First-principles data

crystal  space group  case  theory  result
Pt2MnMg  Pmmm, orthorhombic  +2.25% [110] uniaxial strain  PBEsol+DMFT  maximum long-time d-shell magnetic moment in the paramagnetic phase 3.971 μB; maximum instantaneous local moment of a d shell 4.061 μB
WMo2CoRu  Fmm2  -  PBEsol+DMFT  maximum long-time d-shell magnetic moment in the paramagnetic phase 0.447 μB; maximum instantaneous local moment of a d shell 1.760 μB; quasiparticle mass enhancement 1.379
L12 TiIr3  Pm-3m  at 5 GPa  PBEsol+DMFT  maximum long-time d-shell magnetic moment in the paramagnetic phase 0.039 μB; maximum instantaneous local moment of a d shell 1.567 μB; quasiparticle mass enhancement 1.015
NbCrVC3  C2, monoclinic  -  PBEsol+DMFT  maximum long-time d-shell magnetic moment in the paramagnetic phase 0.882 μB; maximum instantaneous local moment of a d shell 2.079 μB; quasiparticle mass enhancement 1.618